DFT results

1. monoclinic HfO2 (space group P21/c), La on Hf's site next to a vacancy of O, on the O site with 3 Hf neighbours at a mean 2.08 Å, net spin 0 μB at charge +1 and 1 μB at charge 0: r2SCAN + one-dimensional multiphonon theory with HSE06 coupling (remark: from an extrapolated curve; near or past the s-wave limit, so it only shows fast capture; such values missed their lab check badly, and real capture can be far faster) direct NMP electron capture cross section, 300 K, charge state +1 5.7e-14 cm²
2. wurtzite GaN (space group P63mc), interstitial Ni, net spin 2 μB at charge +2 and 1 μB at charge +1: DD-r2SCAN + one-dimensional multiphonon theory with HSE06 coupling (remark: one vibration describes it poorly; other routes probably dominate; such values missed their lab check badly, and real capture can be far faster) direct NMP electron capture cross section, 300 K, charge state +2 9.8e-22 cm²